DFT results

Crystal & System & Theory & Result \\
\hline
NiAl (CsCl prototype), Σ3 (111)[1$\bar{1}$0] symmetric tilt grain boundary, W on Ni site & most stable site, one solute atom per 0.57 nm² & r²SCAN & minimum W-Al distance from the solute 2.56 Å; minimum W-Ni distance from the solute 2.73 Å; Bader charge on the W solute atom -2.74 e; magnetic moment of the W solute (Hirshfeld) 0.00 Bohr magnetons; site volume of the W solute from Voronoi tessellation 12.7 Å^3 \\
W substituting for Ir at the Σ3 (112)[1-10] symmetric tilt grain boundary in CsCl-type IrAl & most stable site, one solute atom per 0.88 nm² & r²SCAN & minimum W-Al distance from the solute 2.57 Å; minimum W-Ir distance from the solute 2.99 Å; Bader charge on the W solute atom -2.18 e; magnetic moment of the W solute (Hirshfeld) 0.00 Bohr magnetons; site volume of the W solute from Voronoi tessellation 14.3 Å^3 \\